According to r2SCAN, Ga-substituted wurtzite AlN (66.7% cation-site substitution) (zero pressure, single Ga32Al16N48 SQS realization, uniform (no nucleation or domain walls) switching through the layered hexagonal structure) (remark: the same calculation in r2SCAN+rVV10 missed its lab check; real films switch at far lower fields) has a forward-switching intrinsic E_c, from the steepest gradient of the energy–polarization path of 43.6 MV/cm and an ideal coercive field from the steepest point of the switching energy profile, backward of 43.5 MV/cm.
At the PBE0-D3(BJ) level, the gas-phase reaction GaMe2(OiPr) + NH3 → GaMe(NH2)(OiPr) + CH4 (remark: not checked against measurements) shows a reaction enthalpy at 298 K of -47.4 kJ/mol and a reaction entropy at 298 K and 1 bar of -5 J/(mol K).
According to r2SCAN, Ge (Fd-3m) with Te on 1.56% of the Ge sites (6.8×10²⁰ cm⁻³) (periodic array of neutral dopants, at the undoped r2SCAN lattice, no spin-orbit coupling, conduction band edge taken at L) (remark: not checked against measurements) has an electron–dopant scattering potential (rms matrix element × cell volume) for states 0.96 Å⁻¹ apart and 0.02 eV from the band edge of 52 eV Å³.
According to HISS, H_i near the a-HfO2/a-SiO2 interface (within amorphous HfO2, 4.0 Å off interface 2, attached to 1 O in charge state q = +1, to 3 Hf in charge state q = -1) (remark: one site in one model; a metastable level in HSE06; the H stays a proton, with its electrons on the stack's own atoms; not converged with the cell's size; its depth differs with its charge; the same calculation in HSE06 missed its lab check) has a trap energy E_T − E_V for the 0/-1 transition, with respect to the a-HfO2 valence band of 3.60 eV.